Computed values

Compound; Space group; Case; Theory; Remark; Direction-averaged optical dielectric constant; Zero-frequency electronic refractive index (directional average)
LaLuS2F2; C2/m; -; DFT-PBEsol; -; 5.976; 2.445
Mg2HgZnTeS3; Cm; -; DFT-PBEsol; doubtful; 6.485; 2.547
Na2ZnSnSe4; I-42m; -; DFT-PBEsol; doubtful; 5.883; 2.426
KRbLaYS4; P2/m; -; DFT (r2SCAN); -; 4.363; 2.089
brownmillerite barium indate; -; +2% (001) biaxial strain, out-of-plane dimension fixed; DFT-PBEsol; doubtful; 4.747; 2.179
KCdSbBr5Cl; P1; -; DFT (r2SCAN); -; 3.523; 1.877
YScO4; Cm; +2% (010) biaxial strain, out-of-plane dimension fixed; r2SCAN+D3(BJ)-ATM; -; 4.179; 2.044
Zn3BiI3; Pm; on the lattice of Zn3SbI3; DFT (r2SCAN); doubtful; 6.529; 2.555